Computed values

Crystal  Case  Method  Remark  Hydrogen binding energy (positive when bound, relative to the free atom) for a charge-conserving reaction at q = +2 [eV]  Hydrogen binding energy (positive when bound, relative to the free atom) for a charge-conserving reaction at q = +1 [eV]
N replacing O, with added H, close to the interface of the a-SiO2/a-InGaZnO4 heterostructure, model no. 2  1.8 Å into the amorphous SiO2 from interface 1  DFT-r2SCAN  one site in one model; the passivant doesn't stay bonded at the defect; not checked against measurements  4.15  4.23